Computed values

La$_{8}$As$_{4}$SbP$_{3}$ (I4/mmm) | r2SCAN meta-GGA | volume: 29.7 Å³/atom
Tl$_{8}$S$_{2}$TeSe (P-1) | PET-MAD-S 1.6 (machine-learned potential) | volume: 33.0 Å³/atom
Hf$_{5}$W (Cmmm) | WC | volume: 20.5 Å³/atom
NbTi2Te2Se4 (C2/m) | r2SCAN+rVV10 | volume: 24.5 Å³/atom
TaNbMoMn (P4mm) | r2SCAN+rVV10 | volume: 15.4 Å³/atom
CsLiCu2Br4 (I222) | BLYP | volume: 34.4 Å³/atom
Ba3Ta2TiO9 (P-3m1) | r2SCAN meta-GGA | volume: 13.5 Å³/atom
Mg$_{2}$Cd$_{4}$Te$_{3}$Se$_{3}$ (P1) | HSE06 hybrid DFT | volume: 31.2 Å³/atom